First-principles data

At the RPBE on rescaled r2SCAN geometries level, interstitial B in NbSi2 (P6222) (most stable site, B next to 4 Si and 4 Nb, B taken from α-rhombohedral B) (remark: not checked against measurements) shows an E_sol (no ZPE) of 1.00 eV. At the DD-PBE0 on r2SCAN geometries level, an added Ir atom in a-MgSiO₃ (charge state 0, ground-state site in each structural model, averaged over models) (remark: not checked against measurements; a learned potential made the glass; the glass settled further in some cells) shows a solution energy relative to an isolated Ir atom of -2.33 eV. According to optB86b-vdW on r2SCAN geometries, Hf on Mo's site in MoC (P-6m2) (remark: not checked against measurements) has a Hf impurity formation energy, referenced to bulk Hf and bulk Mo of 0.52 eV. According to RPBE on r2SCAN geometries, Pt on the Ir site in IrAl (Pm-3m) (remark: not checked against measurements) has a Pt impurity formation energy, referenced to bulk Pt and bulk Ir of 0.42 eV. At the PBEsol on r2SCAN geometries level, Ga on the N site in Ti₂CN (I4₁/amd) (ordered alloy) (remark: not checked against measurements) shows a dissolution energy of Ga with bulk Ga and N₂ as reference states of 6.55 eV. At the RPBE on r2SCAN geometries level, Ca on the Ti site in RuTi (Pm-3m) (remark: not checked against measurements; may not be converged with the cell's size) shows a Ca impurity formation energy, referenced to bulk Ca and bulk Ti of 2.83 eV. At the r2SCAN+rVV10 on r2SCAN geometries level, an extra Mo atom in amorphous Hf2Si2O5N2 (charge 0, mean over cells' lowest sites) (remark: not checked against measurements; a learned potential made the glass) shows a dissolution energy relative to bulk Mo of 2.95 eV and a solution energy relative to an isolated Mo atom of -3.03 eV. At the PBEsol on r2SCAN geometries level, Zn at an interstitial site in molybdenum monophosphide (P-6m2) (remark: not checked against measurements) shows a dissolution energy of Zn, referenced to bulk Zn of 4.55 eV. At the RPBE on r2SCAN geometries level, Be on the Sc site in scandium trialuminide (Pm-3m) (remark: not checked against measurements) shows a Be impurity formation energy, referenced to bulk Be and bulk Sc of 3.23 eV. At the r²SCAN level, substitutional Li in gold (Fm-3m) (remark: not checked against measurements) shows a dissolution energy of Li, referenced to bulk Li of -1.40 eV. At the optB86b-vdW on r2SCAN geometries level, Ti on the W site in tungsten monocarbide (P-6m2) (remark: not checked against measurements; may not be converged with the cell's size) shows a Ti impurity formation energy, referenced to bulk Ti and bulk W of 0.07 eV. At the PBEsol on r2SCAN geometries level, Rh on Al's site in Ti2AlC (P63/mmc) (remark: not checked against measurements) shows a Rh impurity formation energy, referenced to bulk Rh and bulk Al of 0.71 eV. At the RPBE on r2SCAN geometries level, Sc on the Zr site in zirconium(IV) carbide (Fm-3m) (element-rich limits at μi = μi(pure element) or where a vacancy formation energy reaches zero, other compounds neglected) (remark: not checked against measurements) shows a Sc impurity formation energy in the Zr-rich limit, referenced to bulk Sc of 0.02 eV and a Sc impurity formation energy in the C-rich limit, referenced to bulk Sc of -0.86 eV. According to PBEsol on r2SCAN geometries, Ni on Nb's site in NbAl3 (I4/mmm) (remark: not checked against measurements) has a Ni impurity formation energy, referenced to bulk Ni and bulk Nb of 1.34 eV. At the r²SCAN level, Ir on the Nb site in Nb₄N₃ (I4/mmm) (most favorable crystallographically distinct site, rich conditions limited only by the pure elements or spontaneous vacancies, no other intermetallics or compounds included) (remark: not checked against measurements) shows an Ir impurity formation energy in the Nb-rich limit, referenced to bulk Ir of 3.09 eV and an Ir impurity formation energy in the N-rich limit, referenced to bulk Ir of 1.46 eV. At the r2SCAN+rVV10 on rescaled r2SCAN geometries level, C at an interstitial site in niobium subnitride (P-31m) (lowest-energy site, C referenced to CH₄ with H₂ as by-product) (remark: not checked against measurements; the lowest interstitial has a host atom off its site, which may take a high barrier to reach; in the undisturbed crystal it would dissolve less, bind to vacancies more strongly and perhaps move faster) shows an E_sol (no ZPE) of 0.61 eV and a ZPE-corrected solution energy (ZPE from r2SCAN) of 0.06 eV. At the RPBE on r2SCAN geometries level, K on Si's site in WSi2 (I4/mmm) (rich limits set by the pure elements or spontaneous vacancies, ignoring other compounds) (remark: not checked against measurements; may not be converged with the cell's size) shows a K impurity formation energy in the W-rich limit, referenced to bulk K of 6.66 eV and a K impurity formation energy in the Si-rich limit, referenced to bulk K of 7.11 eV. According to RPBE on r2SCAN geometries, Sc on the Ni site in Ni₂Al₃ (P-3m1) (remark: not checked against measurements; may not be converged with the cell's size) has a Sc impurity formation energy, referenced to bulk Sc and bulk Ni of 3.11 eV. According to PBEsol on r2SCAN geometries, Ru_i in a-SiBCN:H (8% H) (q = -1, midgap Fermi level, mean over the most stable site in each supercell) (remark: not checked against measurements; the glass is a bond-switching model; charge or spin leaves the guest in some cells; the guest binds to a flaw of the glass in some cells; the glass settled further in some cells) has a dissolution energy relative to bulk Ru of 2.36 eV and a solution energy relative to an isolated Ru atom of -5.40 eV. According to r²SCAN, Ag on the N site in divanadium nitride (P-31m) (most stable of the symmetry-inequivalent sites) (remark: not checked against measurements) has a dissolution energy of Ag with bulk Ag and N₂ as reference states of 8.97 eV. According to DD-PBE0 on r2SCAN geometries, an extra W atom in hydrogenated amorphous carbon (a-C:H) with 36% H (charge +1, Fermi level at mid-gap, mean over cells' lowest sites) (remark: not checked against measurements; the glass is a bond-switching model; the glass settled further in some cells) has a solution energy relative to an isolated W atom of -3.31 eV. At the PBEsol on rescaled r2SCAN geometries level, C bound to the Si vacancy in rhodium monosilicide (Pnma) (C coordinated by 5 Rh, vacancy formation energy included, C from CH₄ releasing H₂, removed Si referenced to elemental Si) (remark: not checked against measurements) shows an E_sol (no ZPE) of 5.58 eV and a ZPE-corrected solution energy (ZPE from r2SCAN) of 4.99 eV. At the RPBE on r2SCAN geometries level, Ga on Si's site in IrSi (Pnma) (rich limits set by the pure elements or spontaneous vacancies, ignoring other compounds) (remark: not checked against measurements) shows a Ga impurity formation energy in the Ir-rich limit, referenced to bulk Ga of -0.48 eV and a Ga impurity formation energy in the Si-rich limit, referenced to bulk Ga of 0.85 eV. According to optB86b-vdW on r2SCAN geometries, Ga on the Ta site in tantalum(III) nitride (P-6m2) (element-rich limits at μi = μi(pure element) or where a vacancy formation energy reaches zero, other compounds neglected) (remark: not checked against measurements) has a Ga impurity formation energy in the Ta-rich limit, referenced to bulk Ga of 4.03 eV and a Ga impurity formation energy in the N-rich limit, referenced to bulk Ga of 1.36 eV. At the optB86b-vdW on r2SCAN geometries level, interstitial Be in Ta5N6 (P63/mcm) (remark: not checked against measurements) shows a dissolution energy of Be, referenced to bulk Be of 0.91 eV. According to optB86b-vdW on r2SCAN geometries, substitutional La in wolfram (Im-3m) (remark: not checked against measurements; may not be converged with the cell's size) has a dissolution energy of La, referenced to bulk La of 3.73 eV. At the r²SCAN level, an extra Y atom in amorphous Ta50C25N25 (relaxed from the largest voids, mean over sites) (remark: not checked against measurements; a learned potential made the glass; an estimate, as the glass settled further at some sites) shows a dissolution energy relative to bulk Y of -0.40 eV. At the RPBE on r2SCAN geometries level, Ge on the N site in molybdenum mononitride (Pnma) (remark: not checked against measurements; the perfect host can distort, which makes this less sure) shows a dissolution energy of Ge with bulk Ge and N₂ as reference states of 4.41 eV. According to optB86b-vdW on r2SCAN geometries, Sc on the Mo site in molybdenum hemicarbide (Pbcn) (remark: not checked against measurements) has a Sc impurity formation energy, referenced to bulk Sc and bulk Mo of -0.95 eV. At the RPBE on r2SCAN geometries level, an added Ga atom in a-TiSi (largest-void insertion with ionic relaxation, mean of the per-site values) (remark: not checked against measurements; a learned potential made the glass) shows a dissolution energy relative to bulk Ga of 0.64 eV. According to r2SCAN on r2SCAN+rVV10 geometries, one He atom in glassy SiO_x at x = 1.75 (Si₄₀O₇₀ structural model) (energetically preferred site in one glass model, centered 3.08 Å from the nearest atom of the unperturbed network, closest approach He–O at 3.10 Å) (remark: not checked against measurements; the glass is a bond-switching model) has an insertion energy (from the gas phase, negative when bound) of -0.01 eV. According to PBEsol on r2SCAN geometries, W interstitial in hydrogenated amorphous silicon carbonitride (a-SiCN:H, 39 at.% H) (q = +2, midgap Fermi level, mean over the most stable site in each supercell) (remark: not checked against measurements; the glass is a bond-switching model; the glass settled further in some cells; this method may prefer other sites) has a dissolution energy relative to bulk W of 5.56 eV and a solution energy relative to an isolated W atom of -3.58 eV.